{"formula": "VMn₄P₄", "sg": "No. 87", "xc": "PBEsol", "net moment [μB per atom]": 0.0}
{"formula": "Li₂SnO₃ (lithium stannate)", "sg": "No. 15", "xc": "r²SCAN+U", "net moment [μB per atom]": 0.0}
{"formula": "Be₃Sc₂F₁₂", "sg": "No. 198", "xc": "PBE0", "net moment [μB per atom]": 0.0}
{"formula": "LaAuGa", "sg": "Imm2", "xc": "r²SCAN", "net moment [μB per atom]": 0.0}
{"formula": "Bi2PtO2Br4", "sg": "P21/m", "xc": "r²SCAN+rVV10", "net moment [μB per atom]": 0.0}
{"formula": "CsRuOBr₄", "sg": "No. 131", "xc": "r²SCAN", "net moment [μB per atom]": 0.0}
{"formula": "BeF2", "sg": "I4/mcm", "xc": "r²SCAN+rVV10", "net moment [μB per atom]": 0.0}
{"formula": "Sn₂P₂O₇ (stannous pyrophosphate)", "sg": "No. 109", "xc": "r²SCAN", "net moment [μB per atom]": 0.0}